With r²SCAN+rVV10, we obtain for the reaction O-SnCl* + Sb(SiMe3)3 → O-Sn(Sb(SiMe3)2)* + SiMe3Cl (ligand swap with a co-reactant; following O-H* + SnCl2 → O-SnCl* + HCl; the grafted Sn is bonded to one O and one OH of the surface) on α-cristobalite SiO2(101) surface with a single-silanol density of 4.9 nm⁻² (slab model with a 1.63 nm² lateral cell) an interatomic distance of the newly created Sn-Sb bond in the reaction product of 2.84 Å.